1. interstitial F at the Σ7 (321)[-111] symmetric tilt grain boundary in CsCl-type RuAl, most stable interstitial site, one solute atom per 1.00 nm²: r2SCAN (remark: not checked against measurements) segregation energy from an interstitial site in bulk RuAl (negative if bound) -2.19 eV
2. RuAl(110)/WC-type TaN(0001) CSL heterointerface (Ta-terminated TaN) with interstitial F, areal solute density 1/1.51 nm⁻², commensurate 6:10 surface cells, θ = 24.7°, ε(TaN) = 1.6%, -0.5%: RPBE (remark: not checked against measurements; an idealized interface, with no sites tried inside the TaN) segregation energy from an interstitial site in bulk RuAl (negative if bound) (most stable site) -1.96 eV